DFT results

BaO3Zn2 [Immm, #71]
functional: rigid-ion Morse (force field)
remark: doubtful: it relaxed to a cell whose proportions differ from the given one's by over 8%
lowest Γ-point phonon frequency excluding acoustic modes (imaginary reported as negative): 101.4 cm-1

AuV [P2/m, #10]
functional: DFT-PBEsol
cell volume per atom: 14.8 Å³/atom